Simulation summary

## aqueous [TeO2(C6H4O2)(OH)2]²⁻ ion, octahedral, singlet, ligand bound by 2 phenolic O; ligand, in any protonation state: catecholate
B3LYP-D4/C-PCM with 12 explicit outer waters results
average bond distance between Te and the ligand's phenolic O: 2.072 Å
average Te–O distance to the oxo ligands: 1.880 Å
d_avg(Te–OH): 2.010 Å
number of hydrogen bonds accepted from the solute by outer-shell water molecules: 2
number of solute–outer water hydrogen bonds with the solute as acceptor: 8